{"formula": "La3NTeSe", "sg": "P21/m", "case": "(010) surface, 4.2 Å film", "xc": "optB88-vdW", "work function [eV]": 2.6}
{"formula": "ScHfP2", "sg": "#166", "case": "(11-20) facet, 12.9 Å thick film", "xc": "vdW-DF2", "density of states within about 0.2 eV of the Fermi level [states/eV per atom]": 0.477}
{"formula": "Ni5Sn", "sg": "#65", "xc": "PBEsol", "density of states within about 0.2 eV of the Fermi level [states/eV per atom]": 1.405, "shear modulus (Hill average) [GPa]": 73.95, "Young's modulus (Hill average) [GPa]": 197.7, "largest spin moment on one atom [μB]": 0.000, "Poisson's ratio (Hill average)": 0.337, "longitudinal speed of sound in a polycrystal [km/s]": 5.559}
{"formula": "PbSn3Te4", "sg": "#65", "xc": "PBEsol", "Poisson's ratio (Hill average)": 0.241, "longitudinal speed of sound in a polycrystal [km/s]": 3.480, "transverse speed of sound in a polycrystal [km/s]": 2.034, "elastic Debye temperature [K]": 212.2}
{"formula": "Ra2LuSbO6", "sg": "Fm-3m", "xc": "PET-MAD-S 1.6 (machine-learned potential)", "shear modulus (Hill average) [GPa]": 85.83, "Young's modulus (Hill average) [GPa]": 208.2, "elastic constant C11 [GPa]": 244.3, "elastic constant C12 [GPa]": 58.94, "elastic constant C44 [GPa]": 81.54, "Poisson's ratio (Hill average)": 0.213}
{"formula": "CaAl2Si2-type BaMg2As2", "case": "(11-20) facet, 6.7 Å thick film", "xc": "HSE12s+SOC", "electron affinity [eV]": 2.9}
{"formula": "SrNiSiN", "sg": "#129", "case": "nitrogen-site arsenic, 1 in every 8 substituted", "xc": "LDA", "remark": "doubtful: it includes the strain energy of another functional's geometry", "substitution energy [eV]": 2.7}
{"formula": "SrCrF5", "sg": "#15", "xc": "r2SCANh", "calculated widest gap near the Fermi level [eV]": 3.880, "calculated gap between filled and empty levels [eV]": 3.880, "largest spin moment on one atom [μB]": 2.541}
{"formula": "YZrZn2", "case": "film with its surfaces parallel to the (110) planes, thickness ≈ 7 Å, indices referred to the ordered cell, La substituted for the outermost Y", "xc": "PBEsol", "mean distance to the nearest neighbour [Å]": 2.845, "height between the outermost atoms [Å]": 5.729, "distance from a replaced site to the nearest atom of the rest of the film [Å]": 3.124}
{"formula": "VPt3S8", "sg": "P-3m1", "case": "Nb substituting for Pt (site 1 of 2), 1 in 9", "xc": "vdW-DF-cx", "remark": "doubtful: it includes the strain energy of another functional's geometry", "substitution energy [eV]": -0.9}
{"formula": "Ti3B4", "sg": "C2/m", "case": "Au substituting for Ti (7-fold site), 1 in 15", "xc": "optB88-vdW", "density of states within about 0.4 eV of the Fermi level [states/eV per atom]": 0.368}
{"formula": "ordered CdS0.4Te0.6", "sg": "#44", "case": "(100) facet, 8.8 Å thick film", "xc": "HISS", "calculated band gap [eV]": 2.7}